Calculated properties

According to a mean-field microkinetic model on optB88-vdW//rev-vdW-DF2 (worse than guessing on published processes), thermal ALD of Ni on Ni(111) from NiCl2, then (CH3)3CNH2 (doses: 10 Pa for 2 s then 100 Pa for 10 s, with 5 s purges) (remark: this model missed its lab check; growth may be false or begin too cold, as the functionals may put it too far downhill; no growth of Ni) has a net Ni growth per cycle (100 °C) of 0.00 atoms/nm² and a net Ni growth per cycle (300 °C) of 0.028 atoms/nm².